Simulation summary

* chalcopyrite MgSnAs2 [I-42d]: HSE06 computed least direct gap 1.30 eV, computed band gap with spin-orbit coupling 1.21 eV
* Ag4 Se2 Te1 [P1, No. 1]: r²SCAN computed least direct gap 0.65 eV